{"formula": "polar Pca2₁ phase of ZrO2 with 3.12 cat.% Ba and compensating vacancies on 1.56% of O sites", "case": "film constrained in plane to the (111) net of the polar phase, biaxially strained by +3%, own lowest-energy orientation, alloy modeled by one Zr31BaO63 SQS", "xc": "r2SCAN+rVV10", "mean qB(Ba) [e]": 1.54, "mean qB(Zr) [e]": 2.69, "mean qB(O) [e]": -1.35}
{"formula": "tetragonal (P42/nmc) Hf0.5Zr0.5O2 with Ba on 3.12% of the cation sites and compensating vacancies on 1.56% of the O sites", "case": "clamped to the polar phase's (001) plane at +2% biaxial strain, in its own lowest orientation, one quasi-random Zr16Hf15BaO63 cell", "xc": "r2SCAN+rVV10", "remark": "the tetragonal cell is distorted, and is tetragonal only on average", "mean qB(Ba) [e]": 1.56, "mean qB(Hf) [e]": 2.72, "mean qB(Zr) [e]": 2.69, "mean qB(O) [e]": -1.36}
{"formula": "polar Pca2₁ phase of ZrO2 with 6.25 cat.% Ba and compensating vacancies on 3.12% of O sites", "case": "zero stress, one Zr30Ba2O62 special quasirandom structure (SQS)", "xc": "r2SCAN+rVV10", "mean qB(Ba) [e]": 1.54, "mean qB(Zr) [e]": 2.68, "mean qB(O) [e]": -1.34}
{"formula": "HfO2:Ba,Mo (6.25 and 6.25 cat%, respectively) in the monoclinic P21/c phase", "case": "zero stress, one Hf28Ba2Mo2O64 special quasirandom structure (SQS)", "xc": "r2SCAN+rVV10", "mean qB(Ba) [e]": 1.55, "mean qB(Hf) [e]": 2.72, "mean qB(Mo) [e]": 2.88, "mean qB(O) [e]": -1.33}
{"formula": "non-polar orthorhombic (Pbcn) HfO2 with Ba on 3.12% of the cation sites and compensating vacancies on 1.56% of the O sites", "case": "clamped to the polar phase's (001) plane at -2% biaxial strain, in its own lowest orientation, one quasi-random Hf31BaO63 cell", "xc": "r2SCAN+rVV10", "mean qB(Ba) [e]": 1.55, "mean qB(Hf) [e]": 2.73, "mean qB(O) [e]": -1.37}